amorphous indium zinc oxide with an atomic In:Zn ratio of 5:1, 11 O atoms (those within 4 Å of the defect) at interstitial H (charge -1; as H on metal; nearest metals In at 1.9 Å, In at 2.0 Å, In at 2.8 Å, Zn at 3.0 Å and In at 3.2 Å) | r2SCAN meta-GGA (remark: not checked against measurements; a learned potential made the glass; usually not the lowest form at this charge; includes a lasting rearrangement of the glass; without the cell's charged background, about 0.2 eV higher per unit of positive charge) | mean O 1s binding energy shift in the initial-state approximation, relative to the same atoms without the defect -0.14 eV
amorphous Ga2O3, 19 O atoms (those within 4 Å of the defect) at an O vacancy with one H 3.0 Å away (charge -1; as H on metal; the missing O was bonded to 3 Ga; the metals nearest to the vacant site are Ga at 1.5 Å, Ga at 1.8 Å, Ga at 2.3 Å, Ga at 3.2 Å and Ga at 3.5 Å) | r2SCAN meta-GGA (remark: not checked against measurements; a learned potential made the glass; metals trap two of the electrons; without the cell's charged background, about 0.2 eV higher per unit of positive charge) | mean O 1s binding energy shift in the initial-state approximation, relative to the same atoms without the defect -0.01 eV
In-Ga-Zn oxide (amorphous, 2:1:1 metal atomic ratio), 12 non-hydroxyl O atoms (those within 4 Å of the defect) at interstitial H (charge -1; as a hydroxyl; nearest metals Zn at 2.6 Å, Ga at 2.7 Å, In at 2.7 Å, In at 2.7 Å and Zn at 3.1 Å) | r2SCAN meta-GGA (remark: not checked against measurements; a learned potential made the glass; it may ionize in a larger cell; metals trap two of the electrons, and in HSE06 such forms are almost never as stable as charge +1; without the cell's charged background, about 0.2 eV higher per unit of positive charge) | mean O 1s binding energy shift in the initial-state approximation, relative to the same atoms without the defect 0.01 eV
orthorhombic HfO2(100) film on an amorphous Al2O3 substrate, model's 2 O atoms bonded to two Al in the amorphous Al2O3 in a stack | PBEsol on HSE06 geometries (remark: atoms' shifts narrowly missed their lab check; one small model of the interface) | mean initial-state ΔBE(O 1s) relative to the a-Al2O3 interior average -0.98 eV | minimum O 1s binding-energy shift in the initial-state approximation, referenced to the mean line inside the amorphous Al2O3 layer -1.06 eV | maximum initial-state O 1s XPS chemical shift, measured from the mean peak position inside the amorphous Al2O3 -0.90 eV
amorphous indium gallium oxide with an atomic In:Ga ratio of 1:5, 14 non-hydroxyl O atoms (those within 4 Å of the defect) at interstitial H (charge -1; as a hydroxyl; nearest metals Ga at 2.3 Å, Ga at 2.8 Å, Ga at 2.8 Å, Ga at 2.8 Å and Ga at 3.2 Å) | r2SCAN meta-GGA (remark: not checked against measurements; a learned potential made the glass; the structure isn't a minimum in HSE06; metals trap two of the electrons, and in HSE06 such forms are almost never as stable as charge +1; without the cell's charged background, about 0.2 eV higher per unit of positive charge) | mean O 1s binding energy shift in the initial-state approximation, relative to the same atoms without the defect -0.11 eV
amorphous In-Ga-Zn oxide (In:Ga:Zn = 2:3:1), 12 O atoms (those within 4 Å of the defect) at an O vacancy (charge 0; the missing O was bonded to 2 In, 1 Ga and 1 Zn; nearest metals In at 1.9 Å, Ga at 2.2 Å, Zn at 2.4 Å, In at 2.8 Å and Ga at 3.5 Å) | r2SCAN meta-GGA (remark: not checked against measurements; a learned potential made the glass) | mean O 1s binding energy shift in the initial-state approximation, relative to the same atoms without the defect 0.16 eV
amorphous gallium zinc oxide with an atomic Ga:Zn ratio of 1:5, 13 non-hydroxyl O atoms (those within 4 Å of the defect) at interstitial H (charge +1; as a hydroxyl; nearest metals Zn at 2.4 Å, Ga at 2.5 Å, Zn at 2.6 Å, Zn at 2.6 Å and Zn at 2.8 Å) | r2SCAN meta-GGA (remark: not checked against measurements; a learned potential made the glass; includes a lasting rearrangement of the glass; without the cell's charged background, about 0.2 eV higher per unit of positive charge) | mean O 1s binding energy shift in the initial-state approximation, relative to the same atoms without the defect 0.00 eV
In-Ga-Zn oxide (amorphous, 10:1:1 metal atomic ratio), 17 O atoms (those within 4 Å of the defect) at an O vacancy holding two H (charge 0; as two H on metals; the missing O was bonded to 2 In and 1 Ga; nearest metals In at 1.8 Å, In at 2.1 Å, Ga at 2.9 Å, In at 3.2 Å and In at 3.5 Å) | r2SCAN meta-GGA (remark: not checked against measurements; a learned potential made the glass) | mean O 1s binding energy shift in the initial-state approximation, relative to the same atoms without the defect 0.00 eV